According to linear response in r2SCAN, intermetallic SrHg<sub>2</sub>In<sub>2</sub> (space group I4/mmm, #139) has an EPC constant λ of 0.61.